| crystal | symmetry | system | theory | distance between the Ta-O neighbours that the load stretches most (at 0% tensile strain) [Å] | distance between the Ta-O neighbours that the load stretches most (at 1% tensile strain) [Å] | distance between the Ta-O neighbours that the load stretches most (at 2.5% tensile strain) [Å] | distance between the Ta-O neighbours that the load stretches most (at 5% tensile strain) [Å] | distance between the Ta-O neighbours that the load stretches most (at 7.5% tensile strain) [Å] | distance between the Ta-O neighbours that the load stretches most (at 8.8% tensile strain) [Å] |
|---|---|---|---|---|---|---|---|---|---|
| LiTaO$_3$ | R3c | LiNbO3-type structure, in tension along [2-1-13], other stresses relaxed | r²SCAN | 2.068 | 2.087 | 2.123 | 2.207 | 2.329 | 2.405 |